CdHg2Zn2S5 (Imm2, orthorhombic), ε_biax = +0.75% in the (010) plane by DFT (r2SCAN) => V/N 23.3 Å3/atom
Zn2SSe (R3m, rhombohedral) by vdW-DF-C09 => V/N 20.7 Å3/atom